Simulation summary

Compound & Case & Functional & Remark & Result \\
\hline
oxygen vacancy (V_O) close to the interface of indium-terminated InP(001) with Al₂O₃ & 5.8 Å into the amorphous Al2O3 from interface 2, the lower cation-terminated (001) face of InP against Al2O3, at a site bonded to 3 Al & TASK & one site in one model; a nearby site is lower; a lower state of another sort isn't counted; not converged with the cell's size; a lower structure may be missing; the same calculation in HSE06 missed its lab check & ε(+2/+1) − E_VBM, InP 0.66 eV \\
diamond(111), with one H on each top C atom, after replacing 4.6 H per nm² by F & reaction H(surface) + 1/2 F2(g) → F(surface) + 1/2 H2(g), 0.88 nm² cell & rev-vdW-DF2//r2SCAN+rVV10 & r2SCAN+rVV10 missed its lab check on metals & mean energy change of the reaction on going from zero to this coverage -2.06 eV \\
gaseous Cr(CO)5(NCMe) & name: (acetonitrile)pentacarbonylchromium & G0W0@ωB97X-D3(BJ)//ωB97X-D3(BJ) & not checked against measurements & binding energy of occupied level 7 counted down from the HOMO, degenerate levels counted once 14.7 eV; binding energy of occupied level 8 counted down from the HOMO, degenerate levels counted once 15.1 eV; binding energy of occupied level 9 counted down from the HOMO, degenerate levels counted once 15.5 eV; binding energy of occupied level 10 counted down from the HOMO, degenerate levels counted once 16.4 eV; binding energy of occupied level 11 counted down from the HOMO, degenerate levels counted once 16.9 eV; binding energy of occupied level 12 counted down from the HOMO, degenerate levels counted once 17.8 eV \\
the reaction Si2H6* + Cl* → SiH3SiH2* + HCl* on Si-terminated TiSi(210) (axes b < c < a) & - & rev-vdW-DF2 & this method missed its lab check; an adsorbate has partly split; only an estimate, as no saddle converged & activation energy relative to the separately adsorbed reactants 1.18 eV \\